{"compound": "MnRhCuSn", "space_group": "#216", "method": "r²SCAN", "ε_2^inter(0.5 eV)": 30, "ε_2^inter(0.75 eV)": 15, "ε_2^inter(1 eV)": 6.0, "ε_2^inter(1.25 eV)": 5.4, "ε_2^inter(1.5 eV)": 8.9, "ε_2^inter(2 eV)": 14}